DFT results

transition-state theory on r2SCAN+rVV10 run on HfSiO4 (amorphous), reaction Si-O + CH3OH → Si-OCH3 + H-O of one molecule with one Si-O bond, at one 1.62 Å bond between the attacked Si (bonded to 4 O) and the leaving O (bonded to 1 Si and 2 Hf, at 93° and 171° to the bond), selected for its low transition state (remark: not checked against measurements; a learned potential made the glass; other bonds change too; may be several orders of magnitude too high; the search is unsure in glasses with a metal; the highest of 2 saddles; the attacked bond doesn't fully break; a higher saddle may lie on the way; no tunnelling or back reaction) finished: log₁₀ of the pseudo-first-order rate constant per bond in s⁻¹, in equilibrium with gas at 1 bar and 25 °C = -7.9
harmonic transition-state theory on optB88-vdW//rev-vdW-DF2 run on the reaction AlH2I* → AlH2* + I* on Al-terminated Ni2Al3(10-11) (remark: the same calculation in rev-vdW-DF2 missed its lab check on barriers) finished: 200 °C forward rate constant, log10(k/s⁻¹) = 10.1, 300 °C forward rate constant, log10(k/s⁻¹) = 10.5, 400 °C forward rate constant, log10(k/s⁻¹) = 10.9, 300 °C reverse rate constant per site at unit coverages, log10(k/s⁻¹) = 9.4, reactive sticking coefficient at 300 °C (log10) = 0.0
r²SCAN run on Cu3Sn (Pmmn), D0a structure, axes b < c < a, in shear on (010) along [100], other stresses relaxed finished: relative volume change at 19.2% shear strain = 1.1 %, relative volume change at 21% shear strain = 1.4 %
LAK on r2SCAN geometries run on a-In2O3, O atom (bonded to 4 In; 3.20 Å from the defect) at an O vacancy (charge +2; the missing O was bonded to 4 In; nearest metals In at 2.4 Å, In at 2.4 Å, In at 2.4 Å, In at 2.5 Å and In at 3.1 Å) (remark: such values missed their lab check; a learned potential made the glass) finished: ¹⁷O quadrupole coupling constant (C_Q) = 3.29 MHz
r2SCAN on HSE06 geometries run on C (Fd-3m), Cr_C defect, charge state -1, S = 1/2, approximately D_2d symmetry finished: total carbon spin population = 0.05 electrons, total chromium spin population = 0.95 electrons
DFT-LDA run on monoclinic (P21/c) ZrO2 with Si on 3.12% of the cation sites and Ce on 3.12% of the cation sites, stress-free, one quasi-random Zr30SiCeO64 cell finished: average clamped static dielectric constant = 19.3, smallest principal component of the clamped static dielectric tensor = 16.4, intermediate principal static κ at fixed strain = 19.7, maximum principal static dielectric constant, strain-clamped = 21.7
r2SCAN-D4/SMD//B3LYP-D4 run on borosilicate glass B-O scission by HF (aqueous, cluster model B(OH)2-OSi(OH)3), associative attack at 1 molar etchant, with 4 more water molecules included explicitly (remark: this method missed its lab check) finished: ΔG‡(25 °C, largest rise from reactants or any earlier minimum) = 38.7 kJ/mol, base-10 logarithm of the per-bond Eyring rate in s⁻¹ at 25 °C and an etchant concentration of 1 mol L⁻¹ = 6.0
r²SCAN run on added Co atom in a-Hf2Si2O5N2, for q = +2, averaged over cells with only the lowest-energy site of each counted (remark: a learned potential made the glass) finished: Bader partial charge of cobalt = 1.30 e, total spin magnetic moment = 3 μ_B
r2SCAN+rVV10 run on GaN(10-10) carrying 1.0 × 10¹⁴ HCl cm⁻² on a termination of one OH per top Ga and one H per top N, in-plane supercell area: 0.99 nm2 (remark: a rebuilt layer, which a real surface needn't reach) finished: mean net atomic charge (Bader) of added Cl with 1 Ga neighbors = -0.64 e, average Cl–Ga bond length of added Cl bonded to 1 Ga = 2.189 Å
TASK on r2SCAN geometries run on BP (F-43m) at 3.12% Ge occupancy of the P site (1.3×10²¹ Ge atoms per cm³), neutral dopants in a periodic supercell, undoped r2SCAN lattice parameters, without SOC (remark: not checked against measurements) finished: E_V − E_F = 0.378 eV, energy difference between the conduction band edge and the Fermi level (E_c − E_F) = 1.741 eV
r²SCAN run on HfZrO4 (Pc), Sb_Hf defect, net spin moment: 1 μB for charge -4, 0 μB for charge -5 (remark: one charge is never the lowest (negative U); the same atoms are lower as another defect; an unsure charge correction; the host also self-traps holes; such barriers missed their lab check, and real ones can be far lower) finished: Marcus activation energy for hole capture by the defect in charge state -5 = 2.16 eV
LAK on r2SCAN geometries run on amorphous In-Zn mixed oxide with a molar In-to-Zn ratio of 1:5, O atom (bonded to 2 In and 2 Zn; 3.07 Å from the defect) at an O vacancy holding one H (charge -1; as H on metal; the missing O was bonded to 1 In and 3 Zn; nearest metals Zn at 1.8 Å, Zn at 2.0 Å, Zn at 2.2 Å, In at 2.7 Å and Zn at 3.0 Å) (remark: such values missed their lab check; a learned potential made the glass; it may ionize in a larger cell; metals trap two of the electrons, and in HSE06 such forms are almost never as stable as charge +1; includes a lasting rearrangement of the glass) finished: ¹⁷O quadrupole coupling constant (C_Q) = 2.00 MHz
HSE run on sinoite (Si2N2O), (N_O + N_O) complex, charge -1, spin 1/2, about Cs symmetry, nucleus: O with 2 Si at 1.62 Å, 5.19 Å from the atom with the most spin, mean of 2 alike (remark: this charge is never the stable one) finished: ¹⁷O principal hyperfine coupling constant (smallest in magnitude) = -2.02 MHz, ¹⁷O A-tensor eigenvalue of intermediate magnitude = -2.07 MHz, largest-magnitude principal value of the ¹⁷O hyperfine tensor = -3.24 MHz, core contribution to the ¹⁷O Fermi contact term = 0.23 MHz
LAK on r2SCAN geometries run on amorphous In-Ga mixed oxide with a molar In-to-Ga ratio of 1:1, In atom (bonded to 5 O at 2.09 to 2.19 Å), undefected host, quenched structure no. 7 (remark: such values missed their lab check, which had only other elements; a learned potential made the glass) finished: QCC C_Q for In-115 = 236 MHz
LAK on r2SCAN geometries run on amorphous Ga-Zn mixed oxide with a molar Ga-to-Zn ratio of 1:2, O atom (bonded to 2 Ga and 2 Zn at 1.87 to 2.19 Å), undefected host, quenched structure no. 3 (remark: such values missed their lab check; a learned potential made the glass) finished: ¹⁷O quadrupole coupling constant (C_Q) = 1.80 MHz
RPBE ΔSCF on r2SCAN+rVV10 geometries run on bare Mo(110) slab, Al atom (bonded to 3 N, and to 3 Mo of the surface) of intact adsorbed Al(NMe2)3, coverage 0.89 × 10¹⁴ cm⁻² (remark: not checked against measurements) finished: core-level Al 2p3/2 binding-energy shift (relative to Al bonded to 3 N in gaseous Al(NMe2)3, after adding the adsorbate-free surface's work function) = -0.73 eV
PBEsol ΔSCF on HSE06 geometries run on Al2O3 on InP(001) (In-term.), P atom (bonded to 1 P at 2.16 Å and 3 In at 2.48 to 2.70 Å; bonded to the added P; 2.4 Å into the InP from the interface) at P on In's site (charge +2; 0.4 Å into the InP from the interface) in a stack (remark: atoms' shifts narrowly missed their lab check; one small model of the interface; includes a wider rearrangement of the stack; atoms move off their sites) finished: P 2p core-level shift relative to the same atom in the defect-free structure = 1.13 eV, initial-state part of the defect-induced P 2p BE shift (same atom, with vs. without the defect) = 0.91 eV, final-state contribution to the P 2p core-level shift relative to the same atom without the defect = 0.22 eV
r2SCAN+rVV10 run on Sb_4 supported on non-terminated Ge(100) with a p(2×2) buckled-dimer structure, minimum-energy configuration found, non-reacted with the surface (remark: this method missed its lab check) finished: energy released per atom on forming the adsorbed cluster from free gas-phase atoms (positive if exothermic) = 3.22 eV, fragmentation energy into adsorbed clusters of 2 and 2 atoms = -0.20 eV
r2SCAN+rVV10 run on single O atom adsorbed on the pristine β-Mo2N(001) surface (remark: not checked against measurements; the slab's magnetism may be an artefact) finished: adatom binding energy relative to the free atom (negative = bound) = -6.150 eV
RPBE//rev-vdW-DF2 run on CH3CH2OH(ads) → CH2CH2OH(ads) + H(ads) on Ru(0001) at a C2H5 precoverage of 4.9 nm⁻², periodic surface cell of 1.02 square nanometres (remark: not checked against measurements; the layer has a lower arrangement that the search missed; the search may have missed a lower arrangement of the layer) finished: reaction energy E_rxn, non-interacting separate adsorbates = 0.68 eV
HSE run on monoclinic ZrO2 (P21/c), Ta on Zr's site next to interstitial O, charge 0, spin 1/2, about C1 symmetry, nucleus: O with 1 O at 2.03 Å and 3 Zr at 2.10 to 2.21 Å, 2.03 Å from the atom with the most spin (remark: this charge is never the stable one) finished: atomic p spin population ρ_p (PAW sphere) = 0.351 electrons
RPBE//r2SCAN+rVV10 run on (110) facet of CuCl, reaction Cu* + PMe3(g) → Cu(PMe3)* at a top Cu atom (originally bonded to 3 Cl), in-plane supercell area: 1.60 nm2 (remark: not checked against measurements; the whole slab distorted, so it may not be the real surface) finished: energy of reaction for ligand uptake = -0.68 eV
ωB97M-V//ωB97X-D3(BJ) run on the gas-phase protolysis Ru(OH)F4 + H2O → Ru(OH)2F3 + HF (remark: this method missed its lab check on transition metals' reaction enthalpies) finished: enthalpy of reaction at 298 K = -28.9 kJ/mol, ΔG of reaction at 100 °C and 1 bar = -17.7 kJ/mol, ΔG of reaction at 200 °C and 1 bar = -14.8 kJ/mol, ΔG of reaction at 300 °C and 1 bar = -11.9 kJ/mol, ΔG of reaction at 400 °C and 1 bar = -9.1 kJ/mol
transition-state theory on HSE06-D3(BJ)//r2SCAN+rVV10 run on 3C-SiC(001)-2×1 with H on all other surface sites, reaction H(g) + CH3* → CH2* + H2(g) (abstraction by a radical) at a surface Si atom, neighbouring Si site occupied by H, cell area 1.52 nm² (remark: r2SCAN+rVV10 missed its lab check on barriers; a lower path may exist; the surface has already gained unpaired spins) finished: log10 of the rate coefficient in s⁻¹ for crossing the barrier out of the adsorbed state at 1100 °C = 11.6, log10 of the rate coefficient in s⁻¹ for crossing the barrier out of the adsorbed state at 1350 °C = 12.0